Calculated properties

1. a single Al adatom at a B step (with a triangular microfacet), with Cu in every second site of its edge, of Al(111): PBEsol (remark: the added element's arrangement is assumed) energy at the step's foot relative to the terrace -0.726 eV